isotropic Eliashberg theory in PBEsol gives BeRh6LiP3 (P-6m2, No. 187) a superconducting temperature by isotropic Eliashberg theory of 0.0 K.